Simulation summary

crystal, system, functional, remark, result
isolated TiO₂(101) slab of 6 cation layers cleaved from bulk anatase (I41/amd), "bare 2×1 supercell of 39 Å² with 1 Zr substituting for Ti, dopants at mid-film", one-shot HSE06 on r²SCAN+rVV10 orbitals and geometries, not checked against measurements; one-shot gaps come out too wide in this compound; the k-mesh can miss a band edge, electron affinity (face with the higher vacuum level) 4.26 eV; electron affinity (face with the lower vacuum level) 4.19 eV; computed band gap (counting any surface states) 4.2 eV
free-standing (100) slab of tetragonal (P42/nmc) Hf₀.₅Zr₀.₅O₂ with 8 cation layers, "Miller indices referred to a 3.6 × 3.6 × 5.2 Å cell, alternating Hf and Zr planes, 1 O each replaced by 2 Cl per surface per 37 Å² cell", r²SCAN+rVV10, not checked against measurements; the k-mesh can miss a band edge, "electron affinity (from the bulk band edge, mean of both faces) 4.19 eV"
a free-standing (101) film of 4 cation layers cut from anatase (I41/amd) TiO2, "2×1 cell, with 1 × (3 O replaced by 2 N) on each face per 39 Å² cell", one-shot HSE06 on r²SCAN+rVV10 orbitals and geometries, not checked against measurements; one-shot gaps come out too wide in this compound; the k-mesh can miss a band edge, "electron affinity (from the bulk band edge, mean of both faces) 3.43 eV"